Calculated properties

Formula, Space group, Functional, Remark, Bulk modulus B0 [GPa]
Rb2Se5, C2/m, GGA-PBEsol, -, 18
Co3ZnTe4O12, P-1, GGA-PBEsol, not the ground state, 114